According to r²SCAN on r²SCAN+rVV10 geometries, a surface Al atom (bonded to 3 O, and to C of the adsorbate; 0.1 Å below the adsorbate-free surface's top heavy atom) beside intact adsorbed GaMe3 on bare a-Al₂O₃ (coverage 0.90 per nm²) (remark: one small patch, and a learned potential made the glass; partly dissociated, with a bond stretched by over 18%; at best metastable, as a reacted form is lower) has a Bader atomic charge q(Al) in the electronic ground state of 2.45 e and an Al Bader charge (core-hole state, incl. hole charge) of 2.81 e.

At the r²SCAN on r²SCAN+rVV10 geometries level, an Al atom (in AlCl2; bonded to 2 Cl, and to 2 O of the surface) of the adsorbed product of the step O-H* + AlCl3 → O-AlCl2* + HCl on hydroxylated bixbyite In₂O₃(111) substrate with 3.4 × 10¹⁴ bridging OH groups/cm² (coverage 0.56 per nm²) (remark: the product may have lower forms) shows a Bader atomic charge q(Al) in the electronic ground state of 2.43 e, an Al Bader charge (core-hole state, incl. hole charge) of 2.75 e and a Bader electrons gained by the adsorbate upon core-hole creation (overestimates the charge transfer) of 0.30.

At the r²SCAN on r²SCAN+rVV10 geometries level, an Al atom (bonded to 3 C, and to O of the surface) of intact adsorbed AlEt3 on bare, unpassivated (001) surface of the monoclinic polymorph of HfO₂ (coverage 0.95 per nm²) (remark: the surface is metastable, as it has a lower form; at best metastable, as a reacted form is lower) shows a Bader atomic charge q(Al) in the electronic ground state of 2.32 e, an Al Bader charge (core-hole state, incl. hole charge) of 2.41 e and a Bader electrons gained by the adsorbate upon core-hole creation (overestimates the charge transfer) of 0.22.

At the r²SCAN on r²SCAN+rVV10 geometries level, a surface Al atom (bonded to 8 Al, and to Co of the adsorbate; 0.1 Å below the adsorbate-free surface's top heavy atom; one of 2 alike) beside the adsorbed product of the step CoCp2 → Co(C5H5)* + C5H5* on Al(111) (clean surface) (coverage 0.91 per nm²) (remark: the product may have lower forms) shows a Bader atomic charge q(Al) in the electronic ground state of 0.56 e and an Al Bader charge (core-hole state, incl. hole charge) of -1.39 e.

According to r²SCAN, the sulfur-calcium pair (S(N)–Ca(Al)) in AlN (charge 0, atom: Al with 3 N at 1.85 to 1.87 Å and 1 S at 2.18 Å, 2.2 Å from the defect) has a ground-state q_Bader(Al) of 2.38 e and a change in Al Bader charge relative to the perfect crystal of -0.02 e.

According to r²SCAN on r²SCAN+rVV10 geometries, an Al atom (bonded to 3 C, and to N of the surface) of intact adsorbed AlEt3 on Si(100)-2×1 surface saturated with H–Si–Si–NH₂ dimers, all oriented the same way within a row (coverage 0.85 per nm²) has a Bader atomic charge q(Al) in the electronic ground state of 2.29 e, an Al Bader charge (core-hole state, incl. hole charge) of 2.33 e and a Bader electrons gained by the adsorbate upon core-hole creation (overestimates the charge transfer) of 0.18.